Q: What does HSE06 ΔSCF on r²SCAN geometries give for substitutional sulfur on the oxygen site in indium gallium zinc oxide (InGaZnO$_4$) [P2/m] (Ga and Zn ordered in rows, charge 0, on the O site with 1 Ga at 1.94 Å and 3 In at 2.21 to 2.23 Å, atom: In with 5 O at 2.13 to 2.26 Å and 1 S at 2.46 Å, 2.5 Å from the defect) (remark: such values missed their lab check, which had only other elements)?
A: The In 3d core-level shift relative to the same site in the perfect crystal is -0.02 eV and the In 3d core-level binding energy shift relative to the average over In sites in the perfect crystal is 0.00 eV.